We ran r²SCAN+rVV10 on C₃H₁₀Cl₂N₂Pd [No. 57] and found that its mean atoms-in-molecules (AIM) charge on N is -1.07 e, its mean atoms-in-molecules (AIM) charge on H is 0.20 e, its mean atoms-in-molecules (AIM) charge on Pd is 0.68 e, its mean atoms-in-molecules (AIM) charge on C is 0.22 e and its mean atoms-in-molecules (AIM) charge on Cl is -0.60 e.
When PdPtSb [Pnma] is calculated with r2SCAN, the mean atoms-in-molecules (AIM) charge on Pd is -0.16 e, the mean atoms-in-molecules (AIM) charge on Pt is -0.61 e and the mean atoms-in-molecules (AIM) charge on Sb is 0.77 e.
When Ir₂Ti₃Zn [No. 164] is calculated with r2SCAN, the mean atoms-in-molecules (AIM) charge on Ti is 1.45 e, the mean atoms-in-molecules (AIM) charge on Ir is -2.07 e and the mean atoms-in-molecules (AIM) charge on Zn is -0.23 e.
We ran r2SCAN on HfTaCo2 [Cmcm] and found that its mean atoms-in-molecules (AIM) charge on Hf is 1.41 e, its mean atoms-in-molecules (AIM) charge on Ta is 0.73 e and its mean atoms-in-molecules (AIM) charge on Co is -1.07 e.
When Ag₂GePd₆ [No. 189] is calculated with r2SCAN, the mean atoms-in-molecules (AIM) charge on Pd is -0.14 e, the mean atoms-in-molecules (AIM) charge on Ag is 0.11 e and the mean atoms-in-molecules (AIM) charge on Ge is 0.62 e.
When C₃Nb₄P₃Zr₂ [No. 15] is calculated with r2SCAN, the mean atoms-in-molecules (AIM) charge on Zr is 1.80 e, the mean atoms-in-molecules (AIM) charge on Nb is 1.56 e, the mean atoms-in-molecules (AIM) charge on C is -1.93 e and the mean atoms-in-molecules (AIM) charge on P is -1.35 e.
When LaNi2SbP [P4/nmm] is calculated with r2SCAN, the mean atoms-in-molecules (AIM) charge on La is 1.56 e, the mean atoms-in-molecules (AIM) charge on Ni is -0.19 e, the mean atoms-in-molecules (AIM) charge on Sb is -0.49 e and the mean atoms-in-molecules (AIM) charge on P is -0.69 e.
We ran r2SCAN on Al₃Sr₄Zn [No. 25] and found that its mean atoms-in-molecules (AIM) charge on Sr is 1.27 e, its mean atoms-in-molecules (AIM) charge on Zn is -1.70 e and its mean atoms-in-molecules (AIM) charge on Al is -1.13 e.
When CaYCuSeS2 [Cmcm] is calculated with r2SCAN, the mean atoms-in-molecules (AIM) charge on Ca is 1.54 e, the mean atoms-in-molecules (AIM) charge on Y is 1.98 e, the mean atoms-in-molecules (AIM) charge on Cu is 0.32 e, the mean atoms-in-molecules (AIM) charge on Se is -1.22 e and the mean atoms-in-molecules (AIM) charge on S is -1.31 e.
We ran r2SCAN on AuRb₄Sb [No. 15] and found that its mean atoms-in-molecules (AIM) charge on Rb is 0.70 e, its mean atoms-in-molecules (AIM) charge on Au is -0.85 e and its mean atoms-in-molecules (AIM) charge on Sb is -1.96 e.
When Eu₂InNbO₆ [No. 14] is calculated with r2SCAN, the mean atoms-in-molecules (AIM) charge on Eu is 1.68 e, the mean atoms-in-molecules (AIM) charge on In is 1.97 e, the mean atoms-in-molecules (AIM) charge on Nb is 2.74 e and the mean atoms-in-molecules (AIM) charge on O is -1.34 e.
We ran r2SCAN on Al₂CoS₄ [No. 227] and found that its mean atoms-in-molecules (AIM) charge on Co is 0.98 e, its mean atoms-in-molecules (AIM) charge on Al is 2.37 e and its mean atoms-in-molecules (AIM) charge on S is -1.43 e.